Computed values

Compound  Symmetry  System  Theory  Remark  Result
LaYAgZn  F-43m  -  GGA-PBEsol  -  formation energy -0.3 eV per atom
1T-ZrTe2  P-3m1  Sn substituting for Zr, 1 in 9  OFR2  -  average DOS within approximately ±0.4 eV of the Fermi level 0.323 states/eV per atom
Ga3Bi  P63/mmc  (0001) surface, 9.2 Å film  DFT-LDA  -  work function Φ 4.2 eV
K2CdGeSeS3  Cm  -  r²SCAN  -  mean atomic volume 25 Å3/atom
(010)-oriented V3Al surface  Cmmm  4.2 Å film  WC  -  work function Φ 4.7 eV
(010)-oriented YRuSi surface  Pnma  8.6 Å film  r²SCAN  -  work function Φ 3.7 eV
AlIn2GaAs4  P-42m  -  r²SCAN  -  maximum zone-centre phonon frequency ω_max of the modelled cell 338.8 cm^-1; energy relative to the composition-weighted average of AlGa3As4 and AlIn3As4 in their P-43m forms 12.67 meV atom⁻¹
ruthenium dinitride (RuN2)  Pnnm  molybdenum replacing ruthenium, 1 in 8  GGA-PBEsol  -  average DOS within approximately ±0.4 eV of the Fermi level 0.386 states/eV per atom
(11-20)-oriented LaPdSi surface  P63/mmc  8.4 Å film  r²SCAN  -  average DOS within approximately ±0.2 eV of the Fermi level 0.941 states/eV per atom
SrCa5Zn4  P4/mmm  -  r²SCAN  -  mean atomic volume 29 Å3/atom
La2Co2O5  C2/c  -  HISS  -  net magnetic moment μ 0.4 μ_B/atom
(11-20)-oriented K3Cl2I surface  P-3m1  11.4 Å film  HSE  -  electron affinity 1.4 eV
Ca2ZrSnP3N  Pm  -  GGA-PBEsol  -  average DOS within approximately ±0.4 eV of the Fermi level 0.193 states/eV per atom; energy relative to the composition-weighted average of Ca2ZrSnN4 and Ca2ZrSnP4 in their P2/m forms 69.97 meV atom⁻¹
AuCuSn2  P-3m1  -  r2SCAN+SOC  -  average DOS within approximately ±0.4 eV of the Fermi level 0.316 states/eV per atom
MoCoNi2  I4/mmm  neutral cobalt monovacancy, 36-atom cell  r²SCAN  -  average nearest-neighbor outward relaxation at the defect site -0.019 angstrom; maximum atomic displacement in the host lattice 0.042 angstrom
(001)-oriented Ti6CrGa5 surface  Immm  6.0 Å film  r²SCAN  doubtful  average DOS within approximately ±0.2 eV of the Fermi level 0.632 states/eV per atom; degree of spin polarisation around EF 7.15 %; maximum local spin moment 3.071 μB
K2Hg2AsSb  P3m1  -  HSE  doubtful: it includes the strain energy of another functional's geometry  formation energy -0.4 eV per atom
RuRh5Pd2  I4/mmm  neutral rhodium on the palladium site, 32-atom cell  r²SCAN  -  average DOS within approximately ±0.4 eV of the Fermi level 1.258 states/eV per atom
(110)-oriented half-Heusler HfRhAs surface  -  12.7 Å film  GAM  -  work function Φ 3.8 eV
MgAl2Se4  I-4  neutral magnesium monovacancy, 35-atom cell  PBEsol+D3(BJ)  -  calculated widest band gap in the vicinity of the Fermi level 2.318 eV; calculated ε(lowest unoccupied) − ε(highest occupied) 0.000 eV
Ba3Ga5  P63/mmc  strontium replacing barium (18-fold site), 1 in 12  HSE  -  average DOS within approximately ±0.4 eV of the Fermi level 0.327 states/eV per atom
Y3Pd4Ga4  C2/m  neutral Pd vacancy (6-fold site), 33-atom cell, from the pure elements  GGA-PBEsol  -  ΔEf 2.1 eV
Zr2CuAs4  P-4m2  tin replacing arsenic (site 1 of 3), 1 in 16  r2SCAN+SOC  -  average DOS within approximately ±0.4 eV of the Fermi level 0.228 states/eV per atom
HfTaAl4  F-43m  Ti substituting for Hf, 1 in 4  MS0  -  reflectance at 589 nm 54.84 %; refractive index n (λ = 589 nm) 4.149; extinction coefficient at 589 nm 3.200; refractive index n (λ = 193 nm) 1.405; extinction coefficient at 193 nm 2.856
Sr2Cu4SnGe3  P-4m2  -  OFR2  -  average DOS within approximately ±0.4 eV of the Fermi level 0.418 states/eV per atom
CuSn2  -  (001) surface slab, about 12 Å thick  HSE  -  work function Φ 4.5 eV
(110)-oriented MgTi2Nb surface  P4/mmm  4.7 Å film  GGA-PBEsol  -  work function Φ 4.0 eV
Sc2CuAl  P4/mmm  -  LAK  -  formation energy -0.4 eV per atom
nickel(II) tungstate (NiWO4)  P2/c  iron replacing tungsten, 1 in 4  GGA-PBEsol  not the ground state  energy of substitution 4.8 eV
(010)-oriented Mg6S5Se surface  C2/m  16.6 Å film  r2SCAN+D3(BJ)  -  ionization potential (IP) 5.2 eV
GaAl2BP4  Amm2  silicon replacing aluminum, 1 in 8  PET-MAD-S 1.6 (machine-learned potential)  -  energy of substitution 0.6 eV
HfVS4  P-3m1  bismuth replacing hafnium, 1 in 6  r2SCAN+D3(BJ)  -  average DOS within approximately ±0.4 eV of the Fermi level 0.455 states/eV per atom; degree of spin polarisation around EF 73.08 %; M_tot per cell 6.123 μB; maximum local spin moment 1.309 μB